Q: What does r2SCAN give for Ni substituting for Hf in t-hafnia?
A: The Bader charge of the Ni atom in charge state -4 is 0.25 e.

Q: What does r2SCAN+rVV10 give for a top Ni atom (originally bonded to 5 F) carrying 2 hfac (the surface has 2 F fewer) on (110) facet of NiF2 (surface area of 1.20 nm² per cell) (remark: crowded by its periodic images)?
A: The Ni Bader charge is 1.48 e, the Q_Bader(ligands, total) is -1.41 e, the outward shift of the Ni atom is 0.23 Å, the shortest nickel–surface bond length is 1.99 Å and the number of remaining Ni–surface bonds is 4.